Calculated properties

Formula & Space group & Theory & Result \\
\hline
NbFeNi2 & I4/mmm, no. 139 & r²SCAN & nearest neighbours (Nb–Fe) 2.58 Å; nearest neighbours (Ni–Ni) 2.58 Å \\
La2MgPd4As3 & P-4m2 & r²SCAN & nearest neighbours (Pd–As) 2.47 Å; nearest neighbours (Mg–Pd) 2.61 Å; nearest neighbours (La–As) 3.20 Å \\
YHf2In4 & I4/mmm, no. 139 & r²SCAN & nearest neighbours (Hf–Hf) 2.98 Å; nearest neighbours (In–In) 3.00 Å; nearest neighbours (Y–In) 3.13 Å \\
Sr5Rh2 & C2/c, no. 15 & r²SCAN & nearest neighbours (Sr–Rh) 2.99 Å \\
Sc3ZrCo2 & Pmc2_1, no. 26 & r²SCAN & nearest neighbours (Zr–Co) 2.40 Å; nearest neighbours (Sc–Co) 2.44 Å \\
YScNi2 & Amm2, no. 38 & r²SCAN & nearest neighbours (Ni–Ni) 2.47 Å; nearest neighbours (Sc–Ni) 2.67 Å; nearest neighbours (Y–Ni) 2.77 Å \\
Ba3Mg7Pt4 & C2/m, no. 12 & r²SCAN & nearest neighbours (Mg–Pt) 2.69 Å; nearest neighbours (Ba–Pt) 3.23 Å \\
BaSrPd2Tl4 & Amm2, no. 38 & r²SCAN & nearest neighbours (Pd–Tl) 2.87 Å; nearest neighbours (Ba–Pd) 3.15 Å; nearest neighbours (Sr–Pd) 3.17 Å \\